formula; case; method; remark; binding energy E_b of the carbon 1s level with respect to the vacuum level of the surface without adsorbates (calibrated to one measured line) [eV]
α-cristobalite SiO2(101) with 4.9 Q³ silanols/nm²; "C atom (in C5H9N2, which has no bond to the surface; bonded to H, C and N; one of 2 alike) of reacted 1,3-dimethylimidazol-2-ylidene (turned into C5H9N2 (with H from the slab, with no bond to the surface)), coverage 0.61 per nm²"; r2SCAN ΔSCF on r2SCAN+rVV10 geometries; "its lab check passed, but had no case like this; other products may be lower"; 292.18